Calculated properties

At the r2SCAN on r2SCAN+rVV10 geometries level, a free film of brookite (Pbca) TiO2 (with water at a chemical potential of -1.5 eV from a free molecule's energy at 0 K, from bulk and surface energies alone) (remark: the same calculation in r2SCAN+rVV10 missed its lab check; probably wrong, as the bulk phases come out in the wrong order) shows a thickness above which it is more stable than the rutile (P42/mnm) phase (at that phase's density) of 3.8 nm.